{"compound": "Li2RhGa", "space_group": "F-43m", "system": "(110) surface, 4.2 Å film", "method": "PBEsol", "surface energy [J/m²]": 1.01}
{"compound": "Nb1 O4 Ti1", "space_group": "I-4m2", "method": "PBE", "lattice constant a [Å]": 3.925, "lattice constant c [Å]": 9.784, "density [g/cm³]": 4.511, "mean distance to the nearest neighbour [Å]": 2.006, "shortest distance between two atoms [Å]": 2.005}
{"compound": "hexagonal LaCl3", "space_group": "P63/m", "method": "r2SCAN", "volume [Å³ per atom]": 26.8}
{"compound": "Sb1 Sc1 Se2 Te1", "space_group": "R3m", "system": "nanosheet, 2L", "method": "PBE+D3(BJ)", "mean distance to the nearest neighbour [Å]": 2.801, "height between the outermost atoms [Å]": 16.39, "mean spacing of the layers [Å]": 9.623}